{"formula": "a-In-Ga-O (cation ratio In:Ga = 1:1)", "case": "O atom (bonded to 1 In and 3 Ga at 1.90 to 2.16 Å), quenched sample no. 3, free of defects", "xc": "r²SCAN with semicore states", "remark": "such values missed their lab check; a learned potential made the glass", "¹⁷O quadrupole coupling constant (C_Q) [MHz]": 2.05}
{"formula": "amorphous InGaZnO4 (a-InGaZnO4)", "case": "O atom (bonded to 2 In and 2 Zn; 2.82 Å from the defect) at an O vacancy holding one H (charge +1; as H on metal; the missing O was bonded to 3 In and 1 Ga; nearest metals In at 2.1 Å, In at 2.2 Å, Ga at 2.3 Å, In at 2.3 Å and Ga at 3.3 Å)", "xc": "r2SCAN", "remark": "such values missed their lab check; a learned potential made the glass", "¹⁷O quadrupole coupling constant (C_Q) [MHz]": 2.72, "η (EFG)": 0.43}